K2MgMo2O8·2H2O (P-1): theory against experiment

Density: calculated: r2SCAN+rVV10 3.13 g/cm³; r²SCAN 3.05 g/cm³ | lab: 3.037 g/cm³ (triclinic, X-ray density, X-ray powder diffraction)